With r²SCAN, we obtain for SnGa3Ni12 (#123) a 3d-projected electron count per Ni site in the occupied bands of 8.9, a DOS-weighted average of E − E_F over occupied Ni 3d states of -1.94 eV, a 4s-projected electron count per Ga site in the occupied bands of 1.3, a DOS-weighted average of E − E_F over occupied Ga 4s states of -7.39 eV, a 4p-projected electron count per Ga site in the occupied bands of 2.5 and a DOS-weighted average of E − E_F over occupied Ga 4p states of -4.32 eV.
Calculations on CuNi2B2 (#127) with r²SCAN yield a 3d-projected electron count per Ni site in the occupied bands of 8.8, a DOS-weighted average of E − E_F over occupied Ni 3d states of -2.62 eV, a 3d-projected electron count per Cu site in the occupied bands of 9.6, a DOS-weighted average of E − E_F over occupied Cu 3d states of -3.57 eV, a 2p-projected electron count per B site in the occupied bands of 2.8 and a DOS-weighted average of E − E_F over occupied B 2p states of -5.24 eV.